{"compound": "WMoSe3Te", "space_group": "P3m1", "system": "I substituting for Se (site 6 of 6), 16.7% I", "method": "rev-vdW-DF2", "lattice constant a [Å]": 3.378, "lattice parameter c [Å]": 27.09, "average distance from the dopant site to its 3 nearest neighbors [Å]": 2.856, "volume change per atom [%]": 2.948}
{"compound": "β-CsCl", "system": "(001) surface plane, 13.8 Å film", "method": "HSE06@PBE", "calculated bandgap [eV]": 5.9, "experimental value": "bulk CsCl (CsCl type, Pm-3m): band gap 8.3 eV (mostly low-temperature values)"}
{"compound": "Ga₄Se₃S", "space_group": "No. 156", "system": "neutral Se_{S} defect, 32-atom cell", "method": "PBE+D3(BJ)", "calculated largest energy gap near the Fermi level [eV]": 0.958, "calculated HOMO-LUMO energy gap ΔEHL [eV]": 0.958}
{"compound": "D022 Ga₃Nb", "method": "MACE-MPA-0 (machine-learned potential)", "formation energy [eV/atom]": -0.3}
{"compound": "GeBi₂Se₄", "space_group": "No. 160", "method": "rev-vdW-DF2", "formation energy [eV/atom]": -0.3}
{"compound": "6R-TaS₂", "space_group": "No. 160", "system": "2D slab, 1 layer", "method": "PBE+D3(BJ)", "energy of cleavage [J m-2]": 0.7}
{"compound": "Cu₂Co₃", "space_group": "No. 12", "system": "(001) surface plane, 3.9 Å film", "method": "PBE", "workfunction [eV]": 4.1}
{"compound": "FeCo", "space_group": "No. 67", "system": "(010) surface plane, 8.1 Å film", "method": "revPBE", "workfunction [eV]": 4.5}
{"compound": "Al₂InP₃", "system": "(010) surface slab, about 12 Å thick ({110} on the underlying cubic axes), with N for the outermost P", "method": "HSE06@PBE", "calculated bandgap [eV]": 1.1}
{"compound": "CdZnHg₄Te₆", "space_group": "No. 5", "method": "RPBE", "average electron effective mass [m₀]": 0.34}
{"compound": "SnCdS₃", "space_group": "No. 160", "method": "PBE+D3(BJ)", "N(E) within ~0.2 eV of EF [states/eV per atom]": 0.241}
{"compound": "TiTa₂C₃", "space_group": "No. 164", "system": "(101̄0) surface plane, 10.8 Å film", "method": "PET-OMat-S (machine-learned potential)", "specific surface energy [J m-2]": 3.4}
{"compound": "Nb₂TaC₃", "space_group": "No. 71", "system": "(001) surface plane, 14.3 Å film", "method": "SevenNet-0 (machine-learned potential)", "specific surface energy [J m-2]": 2.7}
{"compound": "AgCoAs₄", "space_group": "No. 166", "method": "MACE-MPA-0 (machine-learned potential)", "lowest Γ-point phonon frequency excluding acoustic modes (imaginary reported as negative) [cm⁻¹]": -38.28}
{"compound": "PdCo₃", "space_group": "No. 47", "system": "(110) surface plane, 6.2 Å film", "method": "PBE", "workfunction [eV]": 4.9}
{"compound": "Si2GeSn", "space_group": "P3m1", "system": "Bi substituting for Sn (site 2 of 2), 1 in 8", "method": "PBEsol", "remark": "doubtful: it includes the strain energy of another functional's geometry", "ΔE_sub [eV]": 0.9}